Na6AsPSe8 (P-4, tetragonal), neutral missing sodium atom (site 3 of 4), 32-atom cell, from the pure elements
functional: PET-OMat-S (machine-learned potential)
defect formation enthalpy ΔH_f: 2.36 eV

Zn6S3SeTe2 (Pmm2, orthorhombic), neutral lithium interstitial, 24-atom cell, from the pure elements
functional: revPBE+D3(BJ)
defect formation enthalpy ΔH_f: 0.57 eV

MgZnF4 (Cmmm, orthorhombic), neutral missing fluorine atom (next to 1 Mg and 2 Zn), under -2% of biaxial strain in the (001) plane ({001} on the underlying tetragonal axes), 24-atom cell, from the pure elements
functional: SevenNet-l3i5 (machine-learned potential)
defect formation enthalpy ΔH_f: 5.66 eV

willemite-II silicon nitride (I-43d, cubic), neutral missing nitrogen atom, 28-atom cell, N-rich
functional: DFT-PBE
remark: doubtful: it includes the strain energy of another functional's geometry
defect formation enthalpy ΔH_f: 5.19 eV

Pb4SnS5 (Immm, orthorhombic), neutral missing lead atom (site 2 of 2), 30-atom cell, from the pure elements
functional: TPSS
remark: doubtful: it includes the strain energy of another functional's geometry
defect formation enthalpy ΔH_f: 1.54 eV

GaTa4Se8 (F-43m, cubic), neutral missing selenium atom (4-fold site), 26-atom cell, from the pure elements
functional: SevenNet-l3i5 (machine-learned potential)
defect formation enthalpy ΔH_f: 2.63 eV

PdTeSe (P3m1, trigonal), neutral missing palladium atom, 27-atom cell, from the pure elements
functional: DFT-r2SCAN
remark: doubtful: it includes the strain energy of another functional's geometry
defect formation enthalpy ΔH_f: 1.54 eV

In2GaAs3 (I-4m2), neutral As interstitial, 30-atom cell, from the pure elements
functional: MACE-MPA-0+D3(BJ) (machine-learned potential)
defect formation enthalpy ΔH_f: 2.28 eV

HfNi2Si2 (I4/mmm, tetragonal), neutral antisite hafnium on the nickel sublattice, 25-atom cell, from the pure elements
functional: DFT-PBEsol
defect formation enthalpy ΔH_f: 2.75 eV

NaScNCl (R3m, rhombohedral), neutral antisite scandium on the sodium sublattice, 52-atom cell, from the pure elements
functional: DFT-r2SCAN
defect formation enthalpy ΔH_f: 0.55 eV

In3As2Sb (Pm, monoclinic), neutral missing arsenic atom (site 4 of 4), 24-atom cell, from the pure elements
functional: DFT-r2SCAN
defect formation enthalpy ΔH_f: 2.58 eV

LuAgV4O12 (P-1, triclinic), neutral vanadium self-interstitial, 36-atom cell, from the pure elements
functional: DFT-r2SCAN
remark: doubtful: it includes the strain energy of another functional's geometry
defect formation enthalpy ΔH_f: -1.62 eV

HfZr4N5 (I4/m, tetragonal), neutral missing zirconium atom, 30-atom cell, from the pure elements
functional: DFT-PBEsol
defect formation enthalpy ΔH_f: 3.01 eV

TiPt3SSe7 (Pm, monoclinic), neutral missing selenium atom (site 5 of 7), 24-atom cell, from the pure elements
functional: MACE-MPA-0 (machine-learned potential)
remark: doubtful: it includes the strain energy of another functional's geometry
defect formation enthalpy ΔH_f: 1.27 eV

Mg4AlNbO8 (I-4), neutral Mg vacancy, 28-atom cell, from the pure elements
functional: DFT-PBE
defect formation enthalpy ΔH_f: 7.91 eV

Ge3Si3N8 (P-6, hexagonal), neutral missing nitrogen atom (next to 2 Ge and 1 Si), 28-atom cell, from the pure elements
functional: DFT-PBE
defect formation enthalpy ΔH_f: 2.86 eV

germanium-III, neutral monovacancy (site 1 of 2), 24-atom cell, from the pure elements
functional: DFT (LDA)
remark: doubtful: it includes the strain energy of another functional's geometry
defect formation enthalpy ΔH_f: 2.20 eV

ZnGaPS (R3m), neutral P-on-S antisite, 28-atom cell, from the pure elements
functional: DFT-PBEsol
defect formation enthalpy ΔH_f: 2.03 eV

CuZnO2 (Pmma, orthorhombic), neutral missing zinc atom, 32-atom cell, from the pure elements
functional: DFT-PBEsol
remark: doubtful
defect formation enthalpy ΔH_f: 1.71 eV

W2Mo2GeSi7 (Pm, monoclinic), neutral missing silicon atom (site 7 of 7), 24-atom cell, from the pure elements
functional: DFT-PBEsol
defect formation enthalpy ΔH_f: 3.17 eV

Ga6P3Sb2As (P1, triclinic), neutral antisite arsenic on the antimony sublattice, 48-atom cell, from the pure elements
functional: DFT-PBE
remark: doubtful: it relaxed to a cell whose proportions differ from the given one's by over 8%
defect formation enthalpy ΔH_f: -0.59 eV

HfZrN2I2 (R3m, rhombohedral), neutral copper interstitial, 24-atom cell, from the pure elements
functional: DFT-PBE
remark: doubtful: it includes the strain energy of another functional's geometry
defect formation enthalpy ΔH_f: 1.97 eV

Al6Se5S (Cm, monoclinic), neutral missing selenium atom (site 1 of 5), 36-atom cell, from the pure elements
functional: MACE-MPA-0+D3(BJ) (machine-learned potential)
defect formation enthalpy ΔH_f: 2.93 eV

SrHfCu10 (P6/mmm, hexagonal), neutral missing copper atom (site 3 of 3), 36-atom cell, from the pure elements
functional: DFT-r2SCAN
defect formation enthalpy ΔH_f: 0.15 eV